Calculated properties

Within r2SCAN meta-GGA, La2RhIn (Cmcm) is found to have a color coordinate L* of 74, a CIE a* of 0.00, a colour coordinate b* of 1 and a CIELAB chroma C* of 2.
Ti5Fe3 (P4/mmm) was studied in r2SCAN meta-GGA, where its color coordinate L* equals 81, its CIE a* equals 1, its colour coordinate b* equals 1 and its CIELAB chroma C* equals 1.
Within r2SCAN meta-GGA, Ti2MnGa2 (P4/mbm) is found to have a color coordinate L* of 77, a CIE a* of 1, a colour coordinate b* of 6 and a CIELAB chroma C* of 7.
Within r²SCAN+rVV10, BaSr2MgO (P4/mmm) is found to have a color coordinate L* of 66, a CIE a* of 1, a colour coordinate b* of -5 and a CIELAB chroma C* of 5.
TaPt8Zn2 (C2/m) was studied in r2SCAN meta-GGA, where its color coordinate L* equals 81, its CIE a* equals 1, its colour coordinate b* equals 0.00 and its CIELAB chroma C* equals 1.
β-Nb2C (P-31m) was studied in r2SCAN meta-GGA, where its color coordinate L* equals 78, its CIE a* equals -1, its colour coordinate b* equals 4 and its CIELAB chroma C* equals 4.
Ti4AlC2Bi (P-6m2) was studied in r2SCAN meta-GGA, where its color coordinate L* equals 75, its CIE a* equals 3, its colour coordinate b* equals 7 and its CIELAB chroma C* equals 7.
Within r2SCAN meta-GGA, SnP2 (Cmmm) is found to have a color coordinate L* of 75, a CIE a* of -1, a colour coordinate b* of 7 and a CIELAB chroma C* of 7.
Y3Cu2Al9 (Immm) was studied in r2SCAN meta-GGA, where its color coordinate L* equals 81, its CIE a* equals 0.00, its colour coordinate b* equals 2 and its CIELAB chroma C* equals 2.
YNiSn2 (Cmcm) was studied in r2SCAN meta-GGA, where its color coordinate L* equals 76, its CIE a* equals 0.00, its colour coordinate b* equals 3 and its CIELAB chroma C* equals 3.
Pd8Ge2P (C2/m) was studied in r2SCAN meta-GGA, where its color coordinate L* equals 78, its CIE a* equals -1, its colour coordinate b* equals 4 and its CIELAB chroma C* equals 5.
Sc3ZrRu (C2/m) was studied in r2SCAN meta-GGA, where its color coordinate L* equals 77, its CIE a* equals 1, its colour coordinate b* equals 3 and its CIELAB chroma C* equals 3.